DFT results

Within HISS, the O-site F dopant in a-InGaZnO4 (O site originally coordinated by Ga (1.89 Å), Zn (2.02 Å) and In (2.18 Å)) (remark: a learned potential made the glass; not checked against measurements; one site in one model) is found to have a reaction energy Er for occupying the vacant O site from ½F2 (charge state going from 0 to +1, electron chemical potential at the CBM, negative if downhill) of -5.25 eV and a reaction energy Er for occupying the vacant O site from ½F2 (charge state going from +2 to +1, electron chemical potential at the CBM, negative if downhill) of -5.66 eV.